DFT results

Q: What does r²SCAN give for BeHg3Te4 (P-43m)?
A: The bulk modulus B is 44 GPa.

Task: estimate the r²SCAN result for LaYMg5Cd (#123).
Answer: bulk modulus B 42 GPa

Q: What does PET-OMAD-S (machine-learned potential) give for MgCd3ZnS3Se2 (#8)?
A: The bulk modulus B is 57 GPa.

Task: estimate the PBEsol result for Zr8NbMoGa6 (#121).
Answer: bulk modulus B 132 GPa

Task: estimate the optB88-vdW result for BaSeS (Cc).
Answer: bulk modulus B 35 GPa

Q: What does MACE-MPA-0 (machine-learned potential) give for Mg2Si2P3As (#5)?
A: The bulk modulus B is 81 GPa.

Q: What does PBEsol give for HfNi5RuZn (Amm2)?
A: The bulk modulus B is 204 GPa.

Q: What does rVV10 give for Li2ReBr6 (#162) (remark: not the ground state)?
A: The bulk modulus B is 18 GPa.